Computed values

Formula; Space group; Functional; Formation energy [eV atom⁻¹]
TiZrCa2O6; No. 87; BLYP; -3.32